Compound & Space group & System & Theory & Remark & Result \\
\hline
Ba3Er2O5Cl2 (001) & I4/mmm, No. 139 & terminated by Cl over Ba, from the bulk band edges & HSE06 & 4f levels left out & ionisation energy 6.47 eV \\
Sr13Rh2 (111) & P-1, No. 2 & terminated by Sr over Sr, Sr, Sr, Sr, Sr and Rh & r2SCAN & - & outward relaxation of surface Sr atoms relative to the slab center -0.13 Å \\
Hf3SiO8 (101) & I-42m, No. 121 & terminated by O over Hf and O & r2SCAN & - & mean surface excess energy per unit area 1.69 J/m²; E − E_VBM of occupied surface states 0.18 eV; bulk CBM minus lowest unoccupied surface-state energy 0.52 eV; directionally averaged mean tensile surface stress f 3.0 N/m \\
zinc-blende GaAs & F-43m & Pt on Ga's site & r2SCAN with HSE06 band edges & further charges may be stable & number of unpaired electrons (q = +1) 0.00; number of unpaired electrons (q = 0) 1; number of unpaired electrons (q = -2) 1 \\
zircon-type calcium chromate(VI) & - & Mn on the Ca site & HSE06 & - & transition level ε(+/0) measured from the VBM 1.69 eV; transition level ε(+/0) measured down from the CBM 2.01 eV \\
beta-germanium disulphide & P21/c, No. 14 & Sm on the Ge site, site 4e at 0.17 0.69 0.78 & HSE06 & further charges may be stable; 4f levels left out & transition level ε(3+/+) measured from the VBM 0.85 eV; transition level ε(3+/+) measured down from the CBM 2.61 eV; transition level ε(+/−) measured from the VBM 1.10 eV; transition level ε(+/−) measured down from the CBM 2.37 eV \\
HgCd2O3 & R-3m, No. 166 & In on the Cd site & DD-RSH-CAM & further charges may be stable & transition level ε(+/0) measured from the VBM 1.97 eV; transition level ε(+/0) measured down from the CBM 0.02 eV \\
zinc-blende ZnSe & F-43m & In on Zn's site next to N on Se's site & HSE06 & - & Eb (In_Zn^{•} + N_Se′ -> (In_Zn-N_Se)^{×}, > 0 is attractive) 0.67 eV \\